DFT results

*CH3CHC(C)O + *O → *CH2CHC(C)O + *OH on Ru(10-15) by r2SCAN+rVV10//rev-vdW-DF2 (remark: not checked against measurements) -> reaction energy with each species adsorbed separately 0.08 eV